Calculated properties

compound; space group; experimental value; theory; result
Pb(PF6)2; P-4m2; -; r²SCAN+rVV10; "density 3.93 g/cm³; energy above competing phases 30 meV/atom; cohesive energy 4.18 eV/atom"
LiNb2O4H; R-3m; -; r²SCAN; "hole mass in the heaviest direction 1.65 mₑ; holes' distance to the next band at their edge 0.94 eV; electrons' least distance to the next band, among the states near their edge 0.00 eV; holes' least distance to the next band, among the states near their edge 0.61 eV"
AsI3; P63/mmc; -; HSE; calculated least direct gap 2.35 eV
NaBiSe2; R-3m; -; HSE; calculated least direct gap 1.84 eV
YNi2P2; I4/mmm; -; GGA-PBEsol; resistivity at 300 K of a square wire 8 nm wide 25.2 μΩ cm
Mn3SnTe4; R-3m; -; r²SCAN+rVV10; volume 26.0 Å³ per atom
ZrTc2; Fd-3m; -; PBEsol with the coupling to phonons; Sommerfeld coefficient γ 22.21 mJ/(mol K²)
GaAlF4; P21/m; -; HSE; calculated band gap 4.34 eV
Zr3TlC; Pm-3m; -; r²SCAN, for the best-conducting or the mean polarisation; energy of the lowest plasmon for the best-conducting or the mean polarisation 9.11 eV
phenakite-type Li2BeF4; -; formation enthalpy -543.4 kcal/mol (298 K); r²SCAN; formation energy -3.33 eV per atom
HgPt4S5; C2/c; -; r²SCAN+rVV10; volume 19.4 Å³ per atom
BiAsO3; P21/m; -; DD-r²SCANH with spin-orbit coupling; calculated band gap 3.33 eV
AgO; C2/c; AgO (P21/c): density 7.483 g/cm³ (298 K); r²SCAN+rVV10; "density 7.73 g/cm³; energy above competing phases 10 meV/atom; cohesive energy 3.19 eV/atom; states at Fermi level 0.46 per eV per atom"
Tl4HgI6; P4/mnc; -; r²SCAN+rVV10; "density 7.32 g/cm³; energy above competing phases -19 meV/atom; cohesive energy 2.36 eV/atom"
orthorhombic LaRhO3; -; -; r²SCAN; formation energy -2.39 eV per atom
CuAlGeSiAs4; I-4; -; r²SCAN; "density-of-states mass of the electrons 0.31 mₑ; electron mass in the lightest direction 0.19 mₑ; electron mass in the heaviest direction 0.21 mₑ; electrons' distance to the next band at their edge 0.91 eV; density-of-states mass of the holes 0.39 mₑ; hole mass in the lightest direction 0.26 mₑ"